{"formula": "4H-SiC", "case": "pair made of scandium substituting for silicon and titanium substituting for silicon", "xc": "HSE06", "charge-state transition level (−/0) referenced to the VBM [eV]": 0.43, "charge-state transition level (−/0) under the CBM [eV]": 2.71}